With transition-state theory on RPBE//r²SCAN+rVV10, we obtain for the etch step (*Si)2(*SiH)Si• + CF4(g) → (*Si)2(*SiH)SiF + CF3(g) (the dangling bond taking F from CF4) on H-terminated Si(100)-(2×1) (one H per dimer atom) (1.18 nm² cell) (remark: r2SCAN+rVV10 missed its lab check on barriers; semilocal DFT tends to lower or remove radicals' barriers) a log10(r/s⁻¹) for barrier crossing per vacant site from the gas at 1 Torr and 25 °C of -16.8, a log10(r/s⁻¹) for barrier crossing per vacant site from the gas at 1 Torr and 250 °C of -8.1 and a log10(r/s⁻¹) for barrier crossing per vacant site from the gas at 1 Torr and 600 °C of -3.2.